- near-interface H-decorated O_C defect in the polar-face SiO2/4H-SiC stack, interface 1 (SiO2 on the silicon face, (0001), of 4H-SiC), 4.2 Å into the 4H-SiC: HISS (remark: one site in one model; one charge is only metastable; the same calculation in HSE06 missed its lab check) thermodynamic charge-state transition energy (+2/+1) measured from the valence band top of 4H-SiC -0.93 eV
- free-standing 2H-WSe2 monolayer containing Si_W beside V_Se: rev-vdW-DF2 (remark: not checked against measurements) formation energy when neutral (from diamond-structure Si, bcc W and solid Se) 4.85 eV